When the gas-phase protolysis Sn(CH3O)Cl + CH3OH → Sn(CH3O)2 + HCl is calculated with PBE0-D3(BJ)//ωB97X-D3(BJ), the enthalpy change of the reaction at 298 K is 72.3 kJ mol⁻¹.